Simulation summary

At the RPBE level, a Nb2Ti3B6(010) slab [Cmmm] shows an adsorption energy of O by RPBE of -1.80 eV.

According to DFT (r2SCAN), Y4IrCu3 [Pmm2] has a volume of 21.5 Å³ per atom.

According to hybrid DFT (HSE06), Sc2SiO5 [C2/c] has a volume of 12.0 Å³ per atom.

According to DFT (r2SCAN), the (001) surface of ScFeGa5 [P4/mmm] has a surface energy of 1.23 J/m².

At the DFT (r2SCAN) level, the (311) surface of Hf2TcOs [Fm-3m] shows a surface energy of 2.83 J/m².

When Ni2MnGa (L21, Fm-3m) is measured, the density is 8.09 g/cm³ (powder, X-ray density from cell 5.835 A, X-ray diffraction). According to r2SCAN+rVV10, Ni2MnGa [I4/mmm] has a density of 8.48 g/cm³, an energy above competing phases of -39 meV/atom, a cohesive energy of 4.48 eV/atom and a states at Fermi level of 0.35 per eV per atom.

At the hybrid DFT (HSE06) level, AlNaTe2 [I-42d] shows a computed band gap of 3.13 eV.

At the r2SCAN+rVV10 level, LiCN5H2 [P21/c] shows a volume of 9.2 Å³ per atom.